According to DFT-r2SCAN, BaSrPdZn in No. 160 has a phonon-limited resistivity at 300 K of 32 μΩ cm.